With harmonic transition-state theory on r2SCAN+rVV10//rev-vdW-DF2, we obtain for the elementary step CH$_2$C(CH)CH$_2$* + O* → CH$_2$C(C)CH$_2$* + OH* on Ru(10-15) (remark: the same calculation in rev-vdW-DF2 missed its lab check on barriers) a log10 of the forward reaction rate per site in s⁻¹ at unit coverages and 200 °C of -4.0, a log10 of the forward reaction rate per site in s⁻¹ at unit coverages and 300 °C of -1.0, a log10 of the forward reaction rate per site in s⁻¹ at unit coverages and 400 °C of 1.2 and a log10 of the reverse reaction rate per site in s⁻¹ at unit coverages and 300 °C of -4.1.
Calculations on the elementary step (CH$_3$)$_3$CN* + O* → CH$_3$C(CH$_2$)(CH$_3$)N* + OH* on Mo(110) with harmonic transition-state theory on r2SCAN+rVV10//rev-vdW-DF2 (remark: the same calculation in rev-vdW-DF2 missed its lab check on barriers) yield a log10 of the forward reaction rate per site in s⁻¹ at unit coverages and 200 °C of -3.9, a log10 of the forward reaction rate per site in s⁻¹ at unit coverages and 300 °C of -1.1, a log10 of the forward reaction rate per site in s⁻¹ at unit coverages and 400 °C of 0.8 and a log10 of the reverse reaction rate per site in s⁻¹ at unit coverages and 300 °C of 6.6.